Computed values

CoPtPdNi (P4mm)
functional: EAM (force field)
polycrystalline shear modulus in the Voigt-Reuss-Hill approximation: 60.28 GPa
Hill Young's modulus EH: 164.0 GPa
C11: 291.6 GPa
C12: 128.4 GPa
C13: 174.4 GPa
C33: 225.5 GPa

β-caesium chloride
functional: r2SCAN+D3(BJ)
polycrystalline shear modulus in the Voigt-Reuss-Hill approximation: 6.29 GPa
Hill Young's modulus EH: 16.65 GPa
C11: 38.40 GPa
C12: 4.27 GPa
C44: 2.73 GPa
experimental value: CsCl (Pm-3m): shear modulus = 10.1 GPa (298 K, Hill average of single-crystal elastic constants, ultrasonic), Young's modulus = 25 GPa

rhombohedral Hf4TiC5 (R-3m, rhombohedral)
functional: SevenNet-l3i5 (machine-learned potential)
polycrystalline shear modulus in the Voigt-Reuss-Hill approximation: 174.6 GPa
Hill Young's modulus EH: 422.4 GPa
C11: 475.3 GPa
C12: 126.3 GPa
C13: 135.3 GPa
C33: 437.5 GPa

MgCr4Se8 (R3m)
functional: MACE-MPA-0 (machine-learned potential)
remark: doubtful
polycrystalline shear modulus in the Voigt-Reuss-Hill approximation: 21.66 GPa
Hill Young's modulus EH: 54.72 GPa
Poisson's ratio (Hill): 0.263
longitudinal sound speed in the polycrystalline material: 3.649 km/s
vt (polycrystal): 2.069 km/s
Debye temperature from elastic wave velocities: 245.1 K

tetragonal Mg4CuSe5 (I4/mmm, tetragonal)
functional: SevenNet-0 (machine-learned potential)
polycrystalline shear modulus in the Voigt-Reuss-Hill approximation: 28.48 GPa
Hill Young's modulus EH: 73.90 GPa
C11: 97.52 GPa
C12: 39.75 GPa
C13: 42.91 GPa
C33: 101.6 GPa

W2GeSi (P-6m2)
functional: PET-MAD-S 1.6 (machine-learned potential)
polycrystalline shear modulus in the Voigt-Reuss-Hill approximation: 142.3 GPa
Hill Young's modulus EH: 350.6 GPa
C11: 323.6 GPa
C12: 131.2 GPa
C13: 152.7 GPa
C33: 478.4 GPa

Ta12Pt2AgAl (P2/m)
functional: MACE-MPA-0 (machine-learned potential)
polycrystalline shear modulus in the Voigt-Reuss-Hill approximation: 83.62 GPa
Hill Young's modulus EH: 220.2 GPa
Poisson's ratio (Hill): 0.317
longitudinal sound speed in the polycrystalline material: 4.383 km/s
vt (polycrystal): 2.271 km/s
Debye temperature from elastic wave velocities: 292.9 K

Ag4AuNiSn2 (P-4m2)
functional: PET-OMat-S (machine-learned potential)
polycrystalline shear modulus in the Voigt-Reuss-Hill approximation: 13.56 GPa
Hill Young's modulus EH: 38.58 GPa
C11: 89.83 GPa
C12: 76.03 GPa
C13: 79.78 GPa
C33: 96.67 GPa